tetragonal Pd₅CdAs in P4/mmm, tetragonal, r2SCAN structure | r2SCAN with spin–orbit coupling | average carrier speed at the Fermi level: 7.12 ×10⁵ m/s
wurtzite AlN with Be on 6.25% of the cation sites and compensating vacancies on 2.08% of the N sites, stress-free, one quasi-random Al45Be3N47 cell, single domain | PBEsol (remark: the same calculation in r2SCAN+rVV10 missed its lab check) | piezoelectric charge constant d33: 6.6 pm/V | piezoelectric charge constant d31: -2.6 pm/V | piezoelectric charge constant d15: -3.0 pm/V | effective piezoelectric coefficient d33,f of a clamped film along c: 4.92 pm/V
the gas-phase dissociative ionization e⁻ + VO(OiPr)3 → V(OiPr)3⁺ + O + 2 e⁻ | ωB97M-V//ωB97X-D3(BJ) (remark: not checked against measurements) | thermochemical threshold at 0 K: 12.29 eV
the gas-phase dissociative electron attachment e⁻ + CoBr → Co⁻ + Br | CCSD(T)//ωB97X-D3(BJ) (remark: not checked against measurements) | thermochemical threshold at 0 K: 2.44 eV
InGaZnO₄ (amorphous, quench rate = 3 K/ps), O atom (neighbours Ga at 1.89 Å (which has 5 O), Ga at 2.04 Å (5 O), Zn at 2.10 Å (4 O), In at 2.23 Å (6 O)), defect-free, quenched sample 3, 1 eV broadening, energy scale calibrated to ZnO's measured peak | r2SCAN with a full core hole (remark: not checked against measurements; a learned potential made the glass) | O K-edge absorption intensity at the top of peak 1 of 2 (as a cross section): 1.29 Mb | O K-edge XAS peak cross-section (peak 2 of 2): 0.79 Mb
(011) surface of antipolar orthorhombic (Pbca) HfO2, long axis a, with water at a chemical potential of -1.0 eV from a free molecule's energy at 0 K, lowest termination found | r2SCAN+rVV10 (remark: this method missed its lab check) | surface energy: 1.38 J/m²
gaseous InHMe⁺, singlet, cation of: hydrido(methyl)indium | ωB97X-D3(BJ) | E_ZPE: 1.157 eV | harmonic wavenumber of the lowest-frequency vibration: 436 1/cm | highest harmonic frequency: 3184 1/cm
SiHN(C(CH₃)(NCH₃))(CH₃)(ad) on the ruthenium (101̄1) crystal face | r2SCAN+rVV10//rev-vdW-DF2 (remark: the same calculation in rev-vdW-DF2 missed its lab check; some starts fell apart, so it may be short-lived) | formation energy referenced to gas-phase CH₄, NH₃, SiH₄ and H₂: 0.35 eV
reaction MoOCl4(g) + 2 H2O(g) → Mo(s) + 3/2 O2(g) + 4 HCl(g) | RPBE//rev-vdW-DF2 (remark: this method missed its lab check, putting depositions too far uphill) | reaction energy from total electronic energies: 7.76 eV | Gibbs free energy of reaction at 200 °C and 1 bar partial pressure of each gas: 5.81 eV | Gibbs free energy of reaction at 300 °C and 1 bar partial pressure of each gas: 5.48 eV | Gibbs free energy of reaction at 400 °C and 1 bar partial pressure of each gas: 5.15 eV
As substituting for Si at the Σ5 (310)[001] symmetric tilt grain boundary in diamond-cubic Si, substituting on the most open Si site, charge 0, one solute atom per 0.94 nm² | r2SCAN (remark: not checked against measurements; a carrier is delocalized, so it depends on the cell's size) | ΔE_seg (bulk Si substitutional reference, negative = exothermic segregation): 0.05 eV
gaseous ZnEt2(OH2), name: aquadiethylzinc | ωB97M-V//ωB97X-D3(BJ) (remark: not checked against measurements) | vertical ionisation energy (VIE): 8.30 eV | adiabatic ionization potential: 7.57 eV
180° domain wall on (100) in polar orthorhombic (Pca21) ZrO₂, with the tetragonal pattern kept and the polar layers in register, strained across the polar axis by +3% along a and 0% along b | HSE06 on r2SCAN+rVV10 geometries (remark: not checked against measurements) | domain wall energy: 144.1 mJ/m² | coherent domain-wall motion barrier per step, with O kept in its cation tetrahedron: 73.1 mJ/m²
zinc-blende AlAs in F-43m, O on As's site next to interstitial H, charge 0, Cs symmetry, local vibrational mode: the 2nd highest of 10 found about its light atoms, a bend or wag of H across its bonds to Al and Al | r2SCAN (remark: further local modes may be missing) | harmonic wavenumber ν̃: 751 1/cm | harmonic mode frequency ω (64-site supercell, Brillouin zone sampled at one point): 767 1/cm | wavenumber ν̃ in the harmonic approximation for ²H on the defect's H site: 556 1/cm | harmonic LVM frequency with the defect's ¹⁶O replaced by ¹⁸O: 749 1/cm
surface reaction SiH₃Cl(ads) → SiH₃(ads) + Cl(ads) on C49-TiSi₂(021) with Si termination (lattice parameters a < c < b) | optB88-vdW//rev-vdW-DF2 (remark: the same calculation in rev-vdW-DF2 missed its lab check; further bonds break past the saddle) | forward barrier Ea,fwd, referenced to the adsorbed reactant: 0.14 eV | transition-state energy referenced to the vapour-phase reactant: -0.25 eV
CO⁺ + FeCl + 2e⁻ fragmentation channel of gas-phase FeCl(CO) under electron impact | B2GP-PLYP-D3(BJ)//ωB97X-D3(BJ) (remark: not checked against measurements; spin-contaminated; a ground state's spin is unsure) | thermochemical threshold at 0 K: 15.34 eV
gas-phase reaction Mo(MeCp)(CO)(NO) + Si(OH)(NH2)3 → MoH(OSi(NH2)3)(MeCp)(CO)(NO), second reactant: a molecular model of a silanol on nitride; surface modeled: silicon nitride | ωB97X-D3(BJ) | Hirshfeld charge q_Mo in reactant 1: 0.43 e | R_H–O (reacting bond in reactant 2): 0.96 angstrom | Mayer's bond order for the reacting hydrogen-oxygen bond in the second-listed reactant: 0.94
a Si dangling bond (backed by two C and one N) near the interface of nitrided SiO2 on 4H-SiC(11-20), 0.6 Å into the 4H-SiC from interface 1, total charge 0, reaction: Si-H + H′2 → Si-H′ + HH′ | HISS + transition-state theory with a kT/h prefactor (remark: one path at one site in one model; an end point may not be fully relaxed; the path dips below its start; the same calculation in HSE06 missed its lab check) | log10 of the zero-point-energy-corrected forward reaction frequency in Hz (s⁻¹) at 125 °C: -15.9 | log10 of the zero-point-energy-corrected forward reaction frequency in Hz (s⁻¹) at 400 °C: -3.9
reaction of HF₂⁻(aq) with the low-k SiOCH model cluster Si(CH₃)(OH)₂-OSi(OH)₃ that cleaves the Si–O bond, 3 further explicit waters, etchant at 1 mol/L, associative path | PBE0-D3(BJ)/SMD//B3LYP-D4 (remark: this method missed its lab check; the change with temperature is unreliable) | log₁₀(k_TST/s⁻¹) per bond (80 °C, [etchant] = 1 M): 4.0
the gas-phase dissociative ionization e⁻ + GaMe(OtBu) → GaMe⁺ + OtBu + 2 e⁻ | B2GP-PLYP-D3(BJ)//ωB97X-D3(BJ) (remark: not checked against measurements) | thermochemical threshold at 0 K: 10.28 eV
amorphous In-Ga-O with In:Ga = 3:1, O atom (bonded to 4 In; 3.39 Å from the defect) at an O vacancy (charge 0; the missing O was bonded to 3 In and 1 Ga; nearest metals In at 1.9 Å, In at 2.2 Å, In at 2.5 Å, Ga at 3.1 Å and Ga at 3.5 Å) | r2SCAN (remark: not checked against measurements; a learned potential made the glass; it may ionize in a larger cell; includes a lasting rearrangement of the glass; with the core hole its sign may differ) | initial-state O 1s binding energy relative to the average for oxygen in the defect-free film: -0.28 eV | initial-state O 1s core-level binding energy shift relative to the same atom in the defect-free structure: -0.08 eV
gaseous MoF5(OH), name: pentafluoro(hydroxo)molybdenum | ωB97X-D3(BJ) | largest F–Mo–O bond angle: 170 °
amorphous SiO2 with 4.1 OH per nm², carrying the product of O-H* + Ru(C6H6)(chd) → O-Ru(C6H6)(chd·H)*, reaction Ru(C6H6)(chd·H)* + H2 → RuH(C6H6)* + chd·H2, 1.45 nm² cell, gas at 10 Pa | transition-state theory on HSE06-D3(BJ)//r2SCAN+rVV10 (remark: not checked against measurements; a lower path may exist; one patch of a glass that a learned potential made; the precursor's own reaction is doubtful; the reference surface relaxed to a lower form; the slab has a lower form) | log10(net TOF / s⁻¹) at 150 °C, without competing reactions: -9.0 | log10(net TOF / s⁻¹) at 250 °C, without competing reactions: -6.4 | log10(net TOF / s⁻¹) at 350 °C, without competing reactions: -4.6 | log10(net TOF / s⁻¹) at 450 °C, without competing reactions: -3.3
gaseous AlMe2(GeH3), name: (germyl)dimethylaluminium | B2GP-PLYP-D3(BJ)//ωB97X-D3(BJ) (remark: not checked against measurements) | vertical ionisation energy (VIE): 9.12 eV | adiabatic ionization potential: 8.25 eV | adiabatic electron affinity Eea: 0.46 eV | anion vertical electron detachment energy (VEDE): 1.23 eV
bare W(110) surface, (tert-butylimido)tris(dimethylamido)tantalum adsorbed on a full inhibitor layer of butanethiol (bound by BuSH → C4H9* + S* + ½ H2; 2.7 per nm²), 1.48 nm² cell, gas at 10 Pa | transition-state theory on optB88-vdW//r2SCAN+rVV10 (remark: not checked against measurements; with estimated vibrations) | log10 of the equilibrium fractional coverage by the intact molecule at 250 °C, ignoring reactions: -5.6